intermetallic ScPd3Sn [Cmcm, #63] / r²SCAN / field gradient Vzz (Sc) -0.14 ×10²¹ V/m² / field gradient's asymmetry (Sc) 0.36 / quadrupole coupling size (Sc) 0.723 MHz / highest NQR line (Sc) 0.153 MHz / field gradient Vzz (Sn) 2.31 ×10²¹ V/m² / field gradient's asymmetry (Sn) 0.59
ordered Mg0.5Hg0.5Br [R-3m, #166] / r2SCAN+rVV10 / field gradient Vzz (Mg) 0.035 ×10²¹ V/m² / field gradient's asymmetry (Mg) 0.00 / quadrupole coupling size (Mg) 0.167 MHz / highest NQR line (Mg) 0.050 MHz / field gradient Vzz (Br) -0.72 ×10²¹ V/m² / field gradient's asymmetry (Br) 0.00
Gd5O4(TeO3)2I3 [C2/m] / r²SCAN / field gradient Vzz (Te) -46.1 ×10²¹ V/m² / field gradient's asymmetry (Te) 0.18
Na2Ca3Al2F14 [I213] / r²SCAN / field gradient Vzz (Na) -1.34 ×10²¹ V/m² / field gradient's asymmetry (Na) 0.00 / quadrupole coupling size (Na) 3.37 MHz / highest NQR line (Na) 1.68 MHz / field gradient Vzz (Ca) 1.81 ×10²¹ V/m² / field gradient's asymmetry (Ca) 0.82
intermetallic CePtSn [P-62m, #189] / r²SCAN / field gradient Vzz (Sn) 8.47 ×10²¹ V/m² / field gradient's asymmetry (Sn) 0.01
Mg4TaRh5 [P4/mmm] / r²SCAN / field gradient Vzz (Ta) 8.34 ×10²¹ V/m² / field gradient's asymmetry (Ta) 0.00 / quadrupole coupling size (Ta) 639 MHz / highest NQR line (Ta) 137 MHz
intermetallic Hf3Rh2Cu [P4/mmm, #123] / r²SCAN / field gradient Vzz (Rh) -2.48 ×10²¹ V/m² / field gradient's asymmetry (Rh) 0.00 / field gradient Vzz (Cu) 1.77 ×10²¹ V/m² / field gradient's asymmetry (Cu) 0.00 / quadrupole coupling size (Cu) 9.41 MHz / highest NQR line (Cu) 4.71 MHz
Sr3Mg2Pd4 [C2/m] / r²SCAN / field gradient Vzz (Mg) 2.15 ×10²¹ V/m² / field gradient's asymmetry (Mg) 0.60 / quadrupole coupling size (Mg) 10.4 MHz / highest NQR line (Mg) 2.93 MHz
Y5ScAg6 [Cmmm] / r²SCAN / field gradient Vzz (Sc) -0.33 ×10²¹ V/m² / field gradient's asymmetry (Sc) 0.24 / quadrupole coupling size (Sc) 1.76 MHz / highest NQR line (Sc) 0.375 MHz
Y6CN2 [C2/m] / r2SCAN+rVV10 / field gradient Vzz (C) 0.52 ×10²¹ V/m² / field gradient's asymmetry (C) 0.62 / field gradient Vzz (N) -0.39 ×10²¹ V/m² / field gradient's asymmetry (N) 0.73 / quadrupole coupling size (N) 0.191 MHz / highest NQR line (N) 0.178 MHz
intermetallic ZnGa2 [I4/mmm, #139] / r²SCAN / field gradient Vzz (Zn) -0.03 ×10²¹ V/m² / field gradient Vzz (Ga) 0.31 ×10²¹ V/m² / field gradient's asymmetry (Ga) 0.00 / quadrupole coupling size (Ga) 1.28 MHz / highest NQR line (Ga) 0.639 MHz
copper palladium silicide Cu2PdSi [I-4m2, #119] / r²SCAN / field gradient Vzz (Pd) 1.01 ×10²¹ V/m² / field gradient's asymmetry (Pd) 0.00 / quadrupole coupling size (Pd) 16.2 MHz / highest NQR line (Pd) 4.85 MHz / field gradient Vzz (Si) -0.60 ×10²¹ V/m² / field gradient's asymmetry (Si) 0.00
intermetallic Sr4AgIn12 [Im-3m, #229] / r²SCAN / field gradient Vzz (Sr) 2.72 ×10²¹ V/m² / field gradient's asymmetry (Sr) 0.00 / quadrupole coupling size (Sr) 20.1 MHz / highest NQR line (Sr) 3.34 MHz / field gradient Vzz (Ag) 0.00 ×10²¹ V/m²
BaCa3(CO3)4 [R32, #155] / r²SCAN / field gradient Vzz (Ba) -8.44 ×10²¹ V/m² / field gradient's asymmetry (Ba) 0.00 / quadrupole coupling size (Ba) 48.2 MHz / highest NQR line (Ba) 24.1 MHz / field gradient Vzz (Ca) -1.08 ×10²¹ V/m² / field gradient's asymmetry (Ca) 0.71
ordered Sn0.875Ge0.125O2 [Immm, #71] / r²SCAN / field gradient Vzz (Ge) -3.50 ×10²¹ V/m² / field gradient's asymmetry (Ge) 0.97 / quadrupole coupling size (Ge) 16.6 MHz / highest NQR line (Ge) 2.54 MHz
rubidium thallium oxide Rb3TlO3 [C2/m, #12] / r²SCAN / field gradient Vzz (Tl) 32.4 ×10²¹ V/m² / field gradient's asymmetry (Tl) 0.28